DFT (PBEsol) gives Mg2ZnSe2Te (space group #36) a computed Eg of 2.06 eV.
DFT (r2SCAN) gives B2Al5P7 (space group R3m) (at 4 GPa) an electron band mass of 0.39 m₀.